DFT results

- a free-standing (10-10) film of 8 cation layers cut from wurtzite (P63mc) AlN, bare: r2SCAN+rVV10 (remark: not checked against measurements) tensile surface stress along the 3.10 Å in-plane lattice vector (compression negative) -2.73 N/m, surface stress perpendicular to the 3.10 Å cell edge (tensile positive) -1.03 N/m, abs. shear surface stress (along the 3.10 Å cell axis) 0.00 N/m